Simulation summary

DFT (PBE) predicts that ordered Ga0.5Al0.5N in P3m1, no. 156 (+0.75% equibiaxial strain in (0001)) has a volume of 11.3 Å³ per atom. PET-OMat-S (machine-learned potential) gives IrPdNi2Si4 in Pm, no. 6 a volume of 13.6 Å³ per atom. DFT (PBE) predicts that NaBaZrBiO6 in F-43m, no. 216 has a volume of 14.8 Å³ per atom. r2SCAN+rVV10 gives Si3CGe2 in I-4m2, no. 119 a volume of 17.1 Å³ per atom.